| Crystal | Symmetry | Theory | Lightness (L*) | a* coordinate in CIELAB color space | Colour coordinate b* | CIELAB chroma C* |
|---|---|---|---|---|---|---|
| orthorhombic TaMo3 | Immm, no. 71 | r²SCAN | 81 | 1 | 0.00 | 1 |
| monoclinic Zr2PtGa2 | C2/m, no. 12 | r²SCAN | 76 | 0.00 | 5 | 5 |
| orthorhombic Pd3Ag2Al | Cmmm, no. 65 | r²SCAN | 80 | 2 | 2 | 2 |
| Lu7Te | Cmcm | r²SCAN | 75 | 2 | 0.00 | 2 |
| Tl3Se2S | Immm | r2SCAN+rVV10 | 76 | -5 | -4 | 6 |
| monoclinic Sb2Se | C2/m, no. 12 | r2SCAN+rVV10 | 80 | -2 | -4 | 4 |
| cubic Sr2AgSn | Fm-3m, no. 225 | r²SCAN | 73 | 8 | -12 | 14 |
| orthorhombic LaCuSn3 | Cmmm, no. 65 | r²SCAN | 80 | -1 | 3 | 3 |
| monoclinic PdCu2Au6 | C2/m, no. 12 | r²SCAN | 81 | 2 | 7 | 7 |
| monoclinic Pd2Pt4Bi | C2/m, no. 12 | r²SCAN | 85 | 0.00 | 4 | 4 |
| tetragonal RhAuAl2 | P4/mmm, no. 123 | r²SCAN | 76 | -1 | 1 | 2 |
| monoclinic PdRh3Se8 | C2/m, no. 12 | r2SCAN+rVV10 | 77 | 0.00 | 0.00 | 0.00 |
| orthorhombic PtTe5 | Cmmm, no. 65 | r2SCAN+rVV10 | 89 | -2 | 4 | 5 |
| Ba3Ag4Zn4 | Immm | r²SCAN | 86 | 1 | 0.00 | 1 |
| tetragonal Mg3InSn4 | P4/mmm, no. 123 | r²SCAN | 92 | 0.00 | 1 | 1 |
| Co3NiAlGe3 | R3 | r²SCAN | 75 | 2 | 9 | 9 |